Computed values

* P-3m1 La2O2S(0001) on Fm-3m HfO2(111): r2SCAN+rVV10 with HSE06 band edges valence offset (film less substrate) 0.77 eV, conduction offset (film less substrate) -0.58 eV
* ZnTe(110) with a Nb5Ge3(110) overlayer: r2SCAN+rVV10 (remark: this method failed a lab check: work of separation) work of separation 1.83 J/m²
* Si substituting for Ga at the Pt(001)/GaN(0001) interface, 1.42×10¹⁴ cm⁻²: r2SCAN (remark: a nearly equal site gives another shift; the cell has a built-in field; a lone dopant may differ; an idealized interface; this method failed its lab check on Si and Ge) electron barrier 0.85 eV, hole barrier 1.50 eV
* Pm-3m SrTiO3(100) on R-3m Al4C3(0001): r2SCAN+rVV10 work of separation 1.79 J/m², shortest distance across 1.89 Å, interface dipole 0.04 eV